Computed values

At the r2SCAN+DMFT at 600 K with a fixed double counting, paramagnetic, from the conductivity under 0.5 eV level, Ti₄Fe₃Co [Im-3m] (double counting: fixed, bands: r2scan, kelvin: 600, wavelength: 5000) shows a plasma energy from the DMFT conductivity integrated up to 0.5 eV of 3.98 eV.

At the r2SCAN+rVV10 level, NaAg₃Ti₂Se₆ [Cm] shows a bulk modulus B_0 of 62 GPa.

At the DFT (r2SCAN) level, RaLa₂ZnTe₅ [I4/mcm] (temperature: 300) shows a c-axis κ_lat at 300 K from first-principles Boltzmann transport (r²SCAN) of 0.51 W m-1 K-1.

At the r2SCAN+rVV10 level, Hg3Mo8Se16 [P-3m1] shows a volume of 22 A^3/atom.

According to r2SCAN+rVV10, ordered Ga₂Sn₀.₅Ge₀.₅Te [I-42m] has a formation energy per atom of -0.2 eV atom⁻¹.

According to r2SCAN+U, FeAl₂O₄ [I4₁/amd] has a formation energy per atom of -2.9 eV atom⁻¹. Measurements on FeAl2O4 (Fd-3m) find a formation enthalpy of -470 kcal/mol (298 K).

According to an optimally tuned hybrid (PBE-based), Zn3Si2O7 [P21] has a short-range HFX fraction α_SR (tuned) of 33.5 % and a quadratic spread of the Wannier function used to tune the functional of 0.82 Å².

At the r2SCAN+rVV10 level, Tc [Im-3m] (ISPIN = 1) shows a formation energy per atom of 0.2 eV atom⁻¹.